First-principles data

formula & space group & case & functional & result & expt. \\
\hline
Cu₂GaAlO₄ & P-3m1 & +2% uniaxial strain along [0001], other dimensions held & revPBE+D3(BJ) & electron band mass 0.52 m₀ & - \\
SrLaAlO4 & I4mm & - & DFT-PBEsol & formation energy -3.29 eV/atom & - \\
SnGeTi4O12 & C2 & - & DFT (LDA) & theoretical minimum direct band gap 3.508 eV & - \\
In3PAsSb & Cm & -2.4% biaxial strain in the (001) plane & MACE-MPA-0 (machine-learned potential) & volume 29.9 Å³ per atom & - \\
CoAuSi₂As₂ & R3m & - & DFT-PBE & DOS within ~0.2 eV of EF 0.589 states/eV per atom & - \\
HgBe₇S₆Te₂ & P3m1 & - & DFT-PBEsol & density 4.263 g/cc; ⟨dNN⟩ 2.153 Å; a 3.635 Å; lattice constant c 24.21 Å; ⟨d⟩ from the Be site to its 4 NNs 2.216 Å & - \\
ZnMn₂O₄ (zinc manganite) & Imma & - & DFT-PBE & max. atomic spin moment ms 4.072 μB & - \\
CaZn₃O₄ & Amm2 & - & rigid-ion Morse (force field) & bulk modulus 110 GPa & - \\
InGaAs₂ & P3m1 & - & DFT-PBE & volume 26.9 Å³ per atom & - \\
YLuIn₂O₆ & I-42m & - & DFT-PBE & density 7.272 g/cc; ⟨dNN⟩ 2.154 Å; a 5.792 Å; lattice constant c 8.026 Å; ⟨d⟩ from the In site to its 6 NNs 2.130 Å & - \\
NdFeSi & P4/nmm & -1.5% biaxial strain in the (001) plane & DFT-PBE & a 4.007 Å; lattice constant c 6.959 Å; density 6.782 g/cc; ⟨dNN⟩ 2.528 Å; minimum distance from Nd to its nearest neighbors 2.963 Å; maximum distance from Nd to its first-shell neighbors 3.333 Å & unstrained NdFeSi (PbFCl type, P4/nmm): a = 4.057, c = 6.893 Å \\
Ba₂RuNbO₆ & P4/mmm & - & DFT (LDA) & volume 12.8 Å³ per atom & - \\